When substitutional Hf on the In site (Hf<sub>In</sub>) (site 2 of 3) in hexagonal Pt<sub>3</sub>In<sub>2</sub> [P6<sub>3</sub>/mmc, no. 194] (1 in every 16 substituted) is calculated with HSE, the substitution energy is -1.0 eV.